crystal & system & functional & remark & initial-state Zn 1s binding-energy shift (relative to its element's mean in the defect-free film) [eV] & initial-state Zn 1s binding-energy shift (relative to the same atom without the defect) [eV] \\
\hline
In-Zn-O in the amorphous phase (In:Zn at. ratio 1:2) & Zn atom (bonded to 4 O; 3.43 Å from the defect) at an O vacancy (charge 0; the missing O was bonded to 1 In and 2 Zn; nearest metals Zn at 1.6 Å, Zn at 1.6 Å, In at 1.9 Å, Zn at 3.3 Å and Zn at 3.4 Å) & DFT-r2SCAN & not checked against measurements; a learned potential made the glass; with the core hole its sign may differ & 0.07 & 0.01 \\